First-principles data

O vacancy near the SiO₂-on-Si(001) interface after H addition to the defect, in the amorphous SiO₂, 1.1 Å away from interface 1 / r2SCAN (remark: one site in one model; the defect moves or rebonds away from this site; not checked against measurements) / hydrogen binding energy relative to the interstitial 2.3 Å inside amorphous SiO₂, with the Fermi level at the silicon conduction band minimum (positive if bound): 0.16 eV